Simulation summary

According to mBEEF, K3ScTa2O9 (space group P-3m1) has a mean density of states in a window of roughly ±0.4 eV centred on EF of 0.576 states/eV per atom.
According to rVV10, HfNbSn2S8 (space group P3m1) has a mean density of states in a window of roughly ±0.4 eV centred on EF of 0.226 states/eV per atom.
According to DFT (r2SCAN), a neutral Ir-on-V antisite in VIr2Co (space group P4/mmm) (32-atom cell) has a mean density of states in a window of roughly ±0.4 eV centred on EF of 0.760 states/eV per atom.
At the DFT (r2SCAN) level, Nb5W3 (space group P4/mmm) shows a mean density of states in a window of roughly ±0.4 eV centred on EF of 0.895 states/eV per atom.
At the r2SCAN+rVV10 level, Co3NiAs3S5 (space group R3) shows a mean density of states in a window of roughly ±0.4 eV centred on EF of 0.538 states/eV per atom.
According to optB88-vdW, Ga substituting for B (3-fold site) in Ru2B3 (space group P63/mmc) (16.7% Ga) has a mean density of states in a window of roughly ±0.4 eV centred on EF of 0.326 states/eV per atom.
At the MS-PBEl level, a neutral scandium-site vacancy (4-fold site) in Sc2InN (space group Cmcm) (calculated in a cell of 32 atoms) shows a mean density of states in a window of roughly ±0.4 eV centred on EF of 0.495 states/eV per atom.
At the N12 level, ordered Hf0.75Zr2.25O (space group R32) shows a mean density of states in a window of roughly ±0.4 eV centred on EF of 0.633 states/eV per atom.
At the hybrid DFT (HSE06) level, nickel on the platinum site (site 2 of 4) in Sc2NbPt9 (space group P4/mmm) (sublattice concentration 1/18) shows a mean density of states in a window of roughly ±0.4 eV centred on EF of 0.311 states/eV per atom.
At the r2SCAN+D3(BJ)-ATM level, a neutral H interstitial in Cd4SSe3 (space group C2/m) (32-atom cell) shows a mean density of states in a window of roughly ±0.4 eV centred on EF of 0.070 states/eV per atom.
According to hybrid DFT (HSE06), Hf3ZrO (space group Pm-3m) has a mean density of states in a window of roughly ±0.4 eV centred on EF of 0.538 states/eV per atom.
According to DFT (r2SCAN), YCu2O4 (space group I4_1/a) has a mean density of states in a window of roughly ±0.4 eV centred on EF of 0.235 states/eV per atom, a spin polarization ratio near the Fermi energy of 86.62 % and a max. atomic spin moment ms of 0.322 μ_B.
According to HISS, platinum on the gold site (next to 3 Mg and 6 Sc) in MgScAu (space group P-62m) (sublattice concentration 1/9) has a mean density of states in a window of roughly ±0.4 eV centred on EF of 0.633 states/eV per atom.
According to DFT (LDA), cadmium on the gallium site in BaMnGa2Ge (space group P2/m) (sublattice concentration 1/12) has a mean density of states in a window of roughly ±0.4 eV centred on EF of 0.410 states/eV per atom.
According to TM, manganese on the iron site in MgHfFe4 (space group F-43m) (sublattice concentration 1/16) has a mean density of states in a window of roughly ±0.4 eV centred on EF of 0.847 states/eV per atom, a spin polarization ratio near the Fermi energy of -1.44 %, a total magnetic moment per cell of 22.93 μ_B and a max. atomic spin moment ms of 1.751 μ_B.
At the DFT (r2SCAN) level, Ni substituting for Pt (site 3 of 3) in Pt5Au (space group P4/mmm) (1 in 20) shows a mean density of states in a window of roughly ±0.4 eV centred on EF of 1.193 states/eV per atom, a spin polarization ratio near the Fermi energy of -11.14 %, a total magnetic moment per cell of 4.183 μ_B and a max. atomic spin moment ms of 1.141 μ_B.
According to hybrid DFT (HSE06), ordered NbPd2In0.5Ga0.5 (space group Pmmm) has a mean density of states in a window of roughly ±0.4 eV centred on EF of 0.513 states/eV per atom.
According to DFT (r2SCAN), Sb substituting for P in GdNiP (space group P63/mmc) (1 in 12) has a mean density of states in a window of roughly ±0.4 eV centred on EF of 0.375 states/eV per atom, a spin polarization ratio near the Fermi energy of 29.40 %, a total magnetic moment per cell of 86.64 μ_B and a max. atomic spin moment ms of 6.860 μ_B.
At the DFT-PBEsol level, TiNb2Al9 (space group Fmmm) shows a mean density of states in a window of roughly ±0.4 eV centred on EF of 0.289 states/eV per atom.
According to DFT-PBEsol, a neutral indium antisite on the nickel site (next to 2 Au, 3 In and 3 Sn) in InAuNiSn (space group P3m1) (calculated in a cell of 36 atoms) has a mean density of states in a window of roughly ±0.4 eV centred on EF of 0.428 states/eV per atom.
According to MS2, lithium on the zirconium site in rock-salt ZrN (space group Fm-3m) (Li doping level: 12.5%) has a mean density of states in a window of roughly ±0.4 eV centred on EF of 0.253 states/eV per atom.
According to DFT (r2SCAN), Fe2Co3Pd (space group P3m1) has a mean density of states in a window of roughly ±0.4 eV centred on EF of 0.891 states/eV per atom, a spin polarization ratio near the Fermi energy of -69.73 % and a max. atomic spin moment ms of 2.857 μ_B.
At the mBEEF level, a neutral niobium-site vacancy in 2H-NbTe2 (space group P6_3/mmc) (calculated in a cell of 24 atoms) shows a mean density of states in a window of roughly ±0.4 eV centred on EF of 0.582 states/eV per atom.
According to hybrid DFT (HSE06), ordered CuGa0.5Al1.5 (space group P-4m2) has a mean density of states in a window of roughly ±0.4 eV centred on EF of 0.245 states/eV per atom.